Simulation summary

Formula & Symmetry & Case & Functional & Remark & Highest-frequency Γ mode without LO–TO splitting [1/cm] \\
\hline
tetragonal Co$_{2}$AgNi & P4mm & - & SevenNet-0 (machine-learned potential) & without LO-TO splitting & 266 \\
trigonal ordered In$_{1.25}$Al$_{0.75}$NP & P3m1 & - & PET-OMAD-S+D3(BJ) (machine-learned potential) & without LO-TO splitting & 722 \\
tetragonal SnF$_{2}$ & P4$_{2}$/mnm & - & PBEsol & without LO-TO splitting & 352 \\
Cu2TeSe & P-6m2 & -3% biaxial strain in the (0001) plane, other dimensions held & PBE & without LO-TO splitting & 182 \\
cubic antiperovskite Ca$_{3}$NAs & - & - & r2SCAN & without LO-TO splitting & 375 \\
monoclinic TiCa$_{2}$TeO$_{6}$ & C2/m & - & SevenNet-l3i5 (machine-learned potential) & without LO-TO splitting & 686 \\
orthorhombic Ga$_{2}$MnTa & Cmmm & - & PET-OMat-S (machine-learned potential) & without LO-TO splitting & 229 \\
CuPt-type GaAs$_{0.5}$Sb$_{0.5}$ & - & - & PBE & without LO-TO splitting & 239 \\